With PET-OMAD-S (machine-learned potential), we obtain for PdSeS in Pca21 a volume of 20 Å³ per atom.